Simulation summary

We ran HSE on At2 Gd2 Ge1 (space group R-3m, #166) and found that its calculated minimum direct band gap is 0.53 eV.
When BaSrZn2Ge2 (space group P-3m1) is calculated with r²SCAN, the absolute value of the nuclear quadrupole coupling constant of strontium is 6.00 MHz, the frequency of the uppermost Sr NQR line is 1.00 MHz, the principal component of the electric field gradient at the zinc site is 10.8 ×10²¹ V/m², the Zn quadrupolar asymmetry parameter η_Q is 0.00, the absolute value of the nuclear quadrupole coupling constant of zinc is 31.7 MHz and the frequency of the uppermost Zn NQR line is 9.52 MHz.